Computed values

Crystal & Symmetry & System & Method & Remark & Surface energy γ [J m⁻²] \\
\hline
BaCa2H6 & P-62m & (10-11) surface & r2SCAN & - & 0.41 \\
CdRh2S4 & Fd-3m & (110) surface & r2SCAN & may be polar & 1.08 \\
MnB2 & No. 62 & (101) slab & r2SCAN & - & 2.23 \\
NiFe3Zr2 & No. 51 & (111) slab & r2SCAN & - & 2.33 \\